Calculated properties

CrPO$_5$ [P4/n]; DFT (PBEsol); maximum site-projected spin moment: 0.993 Bohr magnetons
Cr$_2$SrO$_4$ [Pmn2$_1$]; DFT (r2SCAN); maximum site-projected spin moment: 2.850 Bohr magnetons
CsCrP2Se7 [C2], at 1 GPa; HSEsol; maximum site-projected spin moment: 3.083 Bohr magnetons
Fe$_3$V$_4$NaO$_{12}$ [R-3]; DFT (r2SCAN); maximum site-projected spin moment: 3.570 Bohr magnetons
MnAu [Pm-3m], on the lattice of MnZn; DFT (PBEsol); maximum site-projected spin moment: 3.220 Bohr magnetons [experiment: unstrained MnAu (distorted CsCl type, P4/mmm): ordered moment 3.5 μB (for Mn)]
HfZr2CrF12 [R-3m], +2.4% biaxial strain in the (0001) plane; DFT (PBEsol); maximum site-projected spin moment: 3.990 Bohr magnetons; energy relative to the unstrained structure: 4.928 meV/atom; direction-averaged in-plane stress σ$_{ip}$ (positive for tension): 0.781 GPa
NbVO$_4$ [I-4m2], opposite spins on successive (001) layers; HSEsol; maximum site-projected spin moment: 1.522 Bohr magnetons
CoCl$_2$ [C2/m], fixed FeCl$_2$ cell; PBE+D2; maximum site-projected spin moment: 2.474 Bohr magnetons [experiment: unstrained CoCl2 (rhombohedral, R-3m): ordered moment 3.1 μB (for Co, neutron diffraction)]
Mn$_2$Sc$_3$Ge$_3$ [Cmcm]; DFT (PBE); maximum site-projected spin moment: 2.700 Bohr magnetons
Ni$_2$AgNaO$_3$ [P2$_1$2$_1$2$_1$]; DFT (r2SCAN); maximum site-projected spin moment: 1.580 Bohr magnetons
VNbSr$_2$O$_7$ [Cmc2$_1$]; PBE+U; maximum site-projected spin moment: 0.000 Bohr magnetons
Y6Mn7Al16 [I4/mmm]; DFT (PBE); maximum site-projected spin moment: 2.980 Bohr magnetons
Cr$_2$BiYO$_6$ [R3], under biaxial strain of +3.6% in the (0001) plane, other dimensions fixed; WC; maximum site-projected spin moment: 2.897 Bohr magnetons
NaTiSSe [Pmm2], +1% biaxial strain in the (001) plane; hybrid DFT (HSE06); maximum site-projected spin moment: 0.965 Bohr magnetons
WZrCuO$_6$ [P4$_2$nm], (110) plane strained biaxially by +1%; DFT (PBEsol); maximum site-projected spin moment: 0.630 Bohr magnetons; direction-averaged in-plane stress σ$_{ip}$ (positive for tension): 3.316 GPa
Mn$_2$SeTe [C222]; DFT (PBE); maximum site-projected spin moment: 4.429 Bohr magnetons